Simulation summary

With PBEsol on HSE06 geometries, we obtain for Mg on Ge's site in α-quartz GeO2 [P3121] (charge -1, spin 1/2, about C2 symmetry, nucleus: Ge with 4 O at 1.74 to 1.75 Å, 3.74 Å from the atom with the most spin, mean of 2 alike) (remark: the isotropic part lacks core polarization) an isotropic ⁷³Ge hyperfine constant of 0.63 MHz and an anisotropic ⁷³Ge hyperfine coupling constant b (A∥ = a + 2b) of -0.04 MHz.

Calculations on a Si–H defect pair (Si$_{Ge}$–H$_{i}$) in Ge (at the measured lattice, charge 0, spin 1/2, about C3v symmetry, nucleus: Ge with 4 Ge at 2.44 to 2.45 Å, 5.91 Å from the atom with the most spin, mean of 3 alike) with DFT-HSE06 (remark: this charge is never the stable one; probably depends on the cell's size; the isotropic part lacks core polarization) yield an isotropic ⁷³Ge hyperfine constant of -20.6 MHz and an anisotropic ⁷³Ge hyperfine coupling constant b (A∥ = a + 2b) of -0.61 MHz.

Calculations on a Ge–vacancy defect pair (Ge$_{Al}$–V$_{Al}$) in corundum (Al$_{2}$O$_{3}$) (charge -1, spin 1/2, about C1 symmetry, nucleus: Ge with 6 O at 1.84 to 1.95 Å, part of the defect, 7.94 Å from the atom with the most spin) with PBEsol on HSE06 geometries (remark: the isotropic part lacks core polarization) yield an isotropic ⁷³Ge hyperfine constant of 0.21 MHz and an anisotropic ⁷³Ge hyperfine coupling constant b (A∥ = a + 2b) of -0.01 MHz.

Calculations on Ag at the Si position in zinc-blende Si$_{0.5}$Ge$_{0.5}$ (an ordered alloy, charge +1, spin 1, about Cs symmetry, nucleus: Ge with 3 Si at 2.38 to 2.39 Å and 1 Ag at 2.52 Å, with the most spin) with PBEsol on HSE06 geometries (remark: the isotropic part lacks core polarization) yield an isotropic ⁷³Ge hyperfine constant of -16.0 MHz and an anisotropic ⁷³Ge hyperfine coupling constant b (A∥ = a + 2b) of -5.68 MHz.